MnRhAl2 [I4/mmm] by r2SCAN meta-GGA => bulk modulus K 142 GPa
Heusler Pd<sub>2</sub>TiSn [Fm-3m], double counting: fixed, bands: r2scan, kelvin: 600 by r²SCAN+DMFT at 600 K with a fixed double counting, paramagnetic => energy gap from paramagnetic DMFT 0.0 eV, mass enhancement m*/m from DFT+DMFT 1.22, electronic specific heat coefficient γ per formula unit from dynamical mean-field theory 5.7 mJ/(mol K²), maximum single-axis long-lived local moment of the paramagnetic phase from DMFT 0.21 Bohr magnetons, maximum root-mean-square z component of the instantaneous local moment in DMFT 1.59 Bohr magnetons
Sn2RuSe6 [C2/m] by r²SCAN+rVV10 => atomic volume 24.4 Å3/atom
trigonal NiAuB [P-3m1] by r2SCAN meta-GGA => formation energy -0.04 eV/atom
monoclinic Sr<sub>2</sub>YSnN<sub>3</sub> [P2<sub>1</sub>/m] by r2SCAN meta-GGA => magnetic moment per atom 0.00 μB/atom
MnOs2O6 [P42/mnm] by HSE06 hybrid DFT => formation energy -1.19 eV/atom
CaAgCuCl4 [Pnma] by r2SCAN meta-GGA => atomic volume 24.1 Å3/atom
CaC2 [P-1] by DD-r²SCANH => calculated energy gap 1.39 eV
HfZnP [P4/nmm] by r²SCAN+rVV10 => atomic volume 16.5 Å3/atom
hexagonal Mn<sub>2</sub>GeAs [P-6m2] by r2SCAN meta-GGA => calculated energy gap 0.00 eV
tetragonal Mn<sub>3</sub>Ni [I4/mmm] by r2SCAN meta-GGA => bulk modulus K 111 GPa
monoclinic PdTe<sub>4</sub> [C2/m] by r²SCAN+rVV10 => atomic volume 26.8 Å3/atom